DFT results

formula; case; functional; remark; result
Si vacancy near the interface in a HfO2/SiO2/Si0.75Ge0.25(001) stack, Si0.75Ge0.25 strained to Si; 1.6 Å into Si0.75Ge0.25 from interface 4, lower (001) face of Si0.75Ge0.25 against SiO2, site bonded to 4 Si; HSE06; one site in one model; "integrated spin density in charge state -1 1 Bohr magnetons; minimum Si–Si distance across the vacancy (q = -1) 3.23 Å; Hirshfeld spin on the main spin-bearing atom, Si, q = -1 0.24 Bohr magnetons"
Sn on the Si site near the interface of SiO2 on Si3N4; z = 1.2 Å into a-SiO2 (z = 0 at interface 2), bonding neighbors: 1 N, 3 O; HSE06; one site in one model; "integrated spin density in charge state -1 1 Bohr magnetons; minimum bond length at the Sn atom (Sn–O bond), charge state -1 2.000 Å; intrinsic atomic orbital charge, Sn atom, q = -1 1.32 e; Hirshfeld spin on the main spin-bearing atom, Sn, q = -1 0.52 Bohr magnetons"
lone S atom on free-standing monolayer h-BN with a four-atom defect hole consisting of one N site and its three neighbouring sites; at the transition state for permeation; r2SCAN+rVV10; "bonds of the sheet break open; the top is no saddle, but the path's highest minimum"; "net magnetic moment 0.00 Bohr magnetons; largest opposing on-site moment, absolute value inside the PAW augmentation sphere 0.51 Bohr magnetons; μ_max (PAW sphere) 0.54 Bohr magnetons"
a Si vacancy near the interface of SiO2 on Si(001) (model 3); 3.4 Å into the Si from interface 1, at a site bonded to 4 Si; HSE06; one site in one model; "integrated spin density in charge state -2 0.00 Bohr magnetons; minimum Si–Si distance across the vacancy (q = -2) 3.37 Å"
a regular O atom (as a self-trapping site) near the interface of amorphous HfO2 on amorphous In3GaZn2O8; 1.3 Å into the amorphous In3GaZn2O8 from interface 1, at a site bonded to 1 Hf + 2 In; HSE06; one site in one model; integrated spin density in charge state +2 0.00 Bohr magnetons
an O vacancy with 2 N in place of 2 O beside it near the interface of orthorhombic Hf0.5Zr0.5O2(100) on amorphous SiO2; 0.3 Å into the orthorhombic Hf0.5Zr0.5O2 from interface 1; HSE06; "one site in one model; the defect moves or rebonds away from this site"; integrated spin density in charge state 0 0.00 Bohr magnetons
single Se atom on freestanding graphene with one O-substituted nanopore (six-carbon ring removed, all 6 rim C atoms replaced); at the transition state for permeation; HSE06-D3(BJ) on r2SCAN+rVV10 geometries; -; net magnetic moment 2 Bohr magnetons
O vacancy next to 2 substitutional N on 2 neighboring O sites, near the interface of amorphous Al2O3 on amorphous SiO2; at a depth of 1.2 Å in amorphous Al2O3 from interface 1; HSE06; one site in one model; integrated spin density in charge state 0 0.00 Bohr magnetons